Computed values

r2SCAN run on substitutional Cl at the O site in a-InGaZnO with In:Ga:Zn = 1:2:1, site average (remark: a learned potential made the glass; not checked against measurements; some of its traps are shallow in r2SCAN, and may ionise in a larger cell) finished: transition level below conduction band (+1/-1) = -0.84 eV
LAK on r2SCAN geometries run on amorphous oxide with a metal composition of In:Ga:Zn = 1:1:4, Zn atom (bonded to 4 O; 3.45 Å from the defect) at an O vacancy (charge 0; the missing O was bonded to 1 In, 1 Ga and 1 Zn; nearest metals In at 1.1 Å, Zn at 1.8 Å, Ga at 2.9 Å, Zn at 3.1 Å and Zn at 3.3 Å) (remark: such values missed their lab check; a learned potential made the glass) finished: quadrupole coupling C_Q of ⁶⁷Zn = 26.7 MHz
ωB97X-D3(BJ) run on the transition state of the gas-phase oxidative addition CoCp(CO) + CH3OH → CoH(CH3O)Cp(CO), triplet path finished: magnitude of the imaginary frequency = 879 cm-1, total Hirshfeld charge on the first reactant's atoms = 0.17 e, net spin population on the first reactant's atoms = 1.95
ωB97M-V/SMD//B3LYP-D4 run on first transition state for Sc-O bond cleavage by F⁻ in the Sc2O3 cluster model ScF2(H2O)-OSc(OH)2(H2O) in water, 3 further explicit waters, etchant at 1 mol/L, a path on which the metal first binds the new group; at this point: Sc-F forms finished: Sc-O Wiberg bond order (bond to the leaving group) = 0.45, intrinsic atomic orbital charge on the central Sc = 1.43 e, intrinsic atomic orbital charge on the leaving O = -0.88 e, Sc-F Wiberg bond order (forming bond) = 0.10
r2SCAN run on amorphous oxide with a metal composition of In:Ga:Zn = 5:1:3, O atom (neighbours Ga at 1.84 Å (which has 3 O), Zn at 2.03 Å (4 O), Zn at 2.11 Å (4 O), In at 2.32 Å (5 O); 2.86 Å from the defect) at an O vacancy (charge +1; the missing O was bonded to 2 In, 1 Ga and 1 Zn; nearest metals Ga at 2.1 Å, In at 2.2 Å, In at 2.5 Å, Zn at 2.5 Å and In at 3.5 Å) (remark: not checked against measurements; a learned potential made the glass; the structure isn't a minimum in HSE06; it may ionize in a larger cell; this form is never the stable one in HSE06) finished: isotropic ¹⁷O hyperfine coupling = -64.9 MHz, principal ¹⁷O hyperfine value (smallest in size) = -54.6 MHz, principal ¹⁷O hyperfine value (middle in size) = -55.0 MHz, principal ¹⁷O hyperfine value (largest in size) = -85.2 MHz
r2SCAN+rVV10 run on amorphous Al2O3 with 7.2 OH per nm², reaction Mo(MeCp)(CO)2(NO) → Mo(MeCp)(CO)(NO)* + CO (Mo(MeCp)(CO)2(NO) = dicarbonyl(methylcyclopentadienyl)(nitrosyl)molybdenum), 1.11 nm² cell (remark: one patch of a glass that a learned potential made; the slab has a lower form) finished: length of the new Mo-O bond in the product = 2.18 Å
ωB97M-V/SMD//B3LYP-D4 run on first intermediate in the aqueous cleavage of the Si-O bond of Si(OH)3-OSiH3 (a cluster model of SiO2) by HF2⁻ with NH4⁺, 3 further explicit waters, etchant at 1 mol/L, its parts already together, associative path; at this point: adduct finished: Si-O Wiberg bond order (bond to the leaving group) = 0.53, intrinsic atomic orbital charge on the central Si = 1.90 e, intrinsic atomic orbital charge on the leaving O = -1.02 e, Si-F Wiberg bond order (new bond) = 0.48
scalar-relativistic Hartree-Fock run on isolated neutral K–In atom pair, lowest-energy state found, classical scattering from the repulsive branch, as a function of c.m. collision energy (remark: not checked against measurements) finished: momentum-transfer cross section (at 100 eV) = 4.61 Å², momentum-transfer cross section (at 300 eV) = 2.66 Å², momentum-transfer cross section (at 1000 eV) = 1.39 Å², momentum-transfer cross section (at 3000 eV) = 0.686 Å²
rev-vdW-DF2 run on Ir(211) slab with a CHC adsorbate layer, A = 1.09 nm² (remark: at best metastable in rev-vdW-DF2) finished: work function (10.1 per nm²) = 3.72 eV, mean Bader charge per adsorbate (10.1 per nm²) = -0.43 e
TASK on r2SCAN geometries run on InP (F-43m) with C on 6.25% of the P sites (1.2×10²¹ cm⁻³), periodic array of neutral dopants, at the undoped r2SCAN+rVV10 lattice, no spin-orbit coupling (remark: the same calculation in HSE06 missed its lab check) finished: rise of the absorption edge (undoped host with as many holes in rigid bands) = 0.502 eV, optical effective mass (undoped host with as many holes in rigid bands) = 0.520 m_e, unscreened plasma energy (undoped host with as many holes in rigid bands) = 1.80 eV
r2SCAN+rVV10 run on clean W(110), reaction Ru(EtCp)2 → C14H17Ru* + H* (by C-H scission; Ru(EtCp)2 = bis(ethylcyclopentadienyl)ruthenium) at a full inhibitor layer of bis(dimethylamino)dimethylsilane (bound by SiMe2(NMe2)2 → SiC4H12N* + C2H6N*; 1.3 per nm²), less one molecule per cell,, supercell area of 1.48 nm² (remark: not checked against measurements) finished: transition-state energy (relative to the separated reactants) = -2.71 eV, activation barrier (from the adsorbed state) = 0.56 eV, shift of the transition-state energy by the inhibitor (inhibited less uninhibited surface, each at its best site) = 1.32 eV, reaction energy (from the separated reactants to the adsorbed products) = -3.70 eV
TASK on r2SCAN geometries run on tellurium-doped germanium (Fd-3m) with a substitutional dopant concentration of 6.8×10²⁰ cm⁻³ (1.56 at.%), neutral dopants in a periodic supercell, undoped r2SCAN lattice parameters, without SOC, CBM taken at L (remark: not checked against measurements) finished: shift on doping of the lowest level into which the conduction band edge splits = -0.451 eV, spectral weight of the lowest level into which the conduction band edge splits = 17 %, shift on doping of the second-lowest level into which the conduction band edge splits = -0.060 eV, spectral weight of the second-lowest level into which the conduction band edge splits = 74 %
r2SCAN ΔSCF on r2SCAN+rVV10 geometries run on bare Ru(0001), surface Ru atom (bonded to 9 Ru, and to 2 C and Ru of the adsorbate; 0.1 Å above the adsorbate-free surface's top heavy atom) beside intact adsorbed (benzene)(1,3-cyclohexadiene)ruthenium, coverage 0.99 per nm² (remark: its lab check passed, but had no case like this; partly dissociated, with a bond stretched by over 18%; at best metastable, as a reacted form is lower) finished: core-level Ru 3d5/2 binding energy (from the Fermi level, calibrated to one measured line) = 279.74 eV, core-level Ru 3d5/2 binding-energy shift (relative to the substrate's own line) = -0.26 eV, initial-state part of the Ru 3d5/2 shift (relative to the substrate's own line) = -0.23 eV, final-state (screening) part of the Ru 3d5/2 shift (relative to the substrate's own line) = -0.03 eV
r2SCAN on r2SCAN+rVV10 geometries run on amorphous HfO2 with 6.7 OH per nm², Zr atom (bonded to 4 N, and to O of the surface) of intact adsorbed Zr(NMe2)4, coverage 0.84 per nm² (remark: one small patch, and a learned potential made the glass; at best metastable, as a reacted form is lower; a bond of the surface opens) finished: Bader charge of Zr (ground state) = 2.42 e, Bader charge of Zr (with the core hole, counting its charge) = 2.34 e, adsorbate's gain of Bader electrons with the core hole (which overstates the charge transfer) = 0.19
optB88-vdW//rev-vdW-DF2 run on surface reaction AlH(CH3)2* + TaI5* ⟶ AlH(CH3)2I* + TaI4* on the Al-terminated Al3Ta(110) slab (remark: this method puts whole depositions too far uphill) finished: reaction energy (each species adsorbed separately) = -1.08 eV
vdW-DF2 run on NH2 on pristine TiN(111) with an outermost Ti layer, coverage 1.08 × 10¹⁴ cm⁻², molecular state (remark: the same calculation in r2SCAN+rVV10 missed its lab check) finished: adsorption energy (negative if bound) = -4.09 eV
ωB97X-D3(BJ) run on gaseous AlMe(OSiMe3), name: methyl(trimethylsiloxo)aluminium finished: zero-point energy = 4.117 eV
transition-state theory on optB88-vdW//r2SCAN+rVV10 run on amorphous Si3N4 with 4.3 NH2 and 4.3 NH per nm², MoCl5 adsorbed on a full inhibitor layer of 2,2,6,6-tetramethyl-3,5-heptanedione (enol) (bound by Hthd + NH2* → C11H19O2* + NH3; 1.7 per nm²), less one molecule per cell,, 1.16 nm² cell (remark: not checked against measurements; one patch of a glass that a learned potential made; the adsorbed precursor is ionized, so this holds only at about one per cell; the reference layer relaxed to a lower form; the slab has a lower form; with estimated vibrations) finished: Arrhenius activation energy of molecular desorption (400 °C) = 1.18 eV, log10 of the rate constant of molecular desorption in s⁻¹ (250 °C) = 5.1, log10 of the rate constant of molecular desorption in s⁻¹ (400 °C) = 7.7, log10 of the rate constant of molecular desorption in s⁻¹ (550 °C) = 9.3
r2SCAN-D4//PBE0-D3(BJ) run on the gas-phase reaction GaCl2(OSiMe3) → GaCl2 + OSiMe3 (remark: not checked against measurements) finished: bond dissociation enthalpy at 298 K = 407.8 kJ/mol
r2SCAN-D4//rev-vdW-DF2 run on solid Zr(C7H13N2)2(NEt2)2 (C7H13N2 has SMILES CN=C(C)C=C(C)[N-]C), molecular solid, P21/c, 4 f.u. per primitive cell (remark: the same calculation in rev-vdW-DF2 missed its lab check on differences between like compounds) finished: static sublimation energy (no vibrations) = 130.0 kJ/mol, sublimation enthalpy at 298 K (estimated as the static energy minus 2RT) = 125.0 kJ/mol, D4 dispersion part of the static sublimation energy = 91.1 kJ/mol
HISS run on V_In + 2 H near the a-HfO2/a-In3GaZn2O8 interface, 3.2 angstroms inside the In3GaZn2O8 (amorphous) from interface 1 (remark: one site in one model; includes a wider rearrangement of the stack; not checked against measurements) finished: binding energy (positive if bound) relative to 2 free H atoms (charge 0 before and after) = 8.58 eV
r2SCAN+rVV10 run on HF adsorbed on hydroxylated monoclinic ZrO2(-111), with 2.3 terminal OH, 2.3 bridging OH and 2.3 H2O per nm², coverage 0.75 × 10¹⁴ cm⁻², molecular state (remark: not checked against measurements; at best metastable, as a reacted form is lower in r2SCAN+rVV10) finished: adsorption energy (negative if bound) = -0.83 eV
LAK on r2SCAN geometries run on amorphous oxide with a metal composition of In:Ga:Zn = 3:1:1, O atom (bonded to 2 In and 1 Ga; 3.20 Å from the defect) at an O vacancy (charge 0; the missing O was bonded to 2 In and 1 Zn; nearest metals In at 2.0 Å, Zn at 2.1 Å, In at 2.6 Å, In at 2.7 Å and Ga at 3.4 Å) (remark: such values missed their lab check; a learned potential made the glass; it may ionize in a larger cell) finished: quadrupole coupling C_Q of ¹⁷O = 4.34 MHz
HSE06 run on β-gallium oxide, Va_Ga–F_O complex, charge 0, spin 1, on the Ga site with 4 O at a mean 1.84 Å and the O site with 3 Ga at a mean 1.91 Å, about C1 symmetry, nucleus: O with 2 Ga at 1.98 Å, with the most spin finished: net p spin on the atom (in its PAW sphere) = 0.737 electrons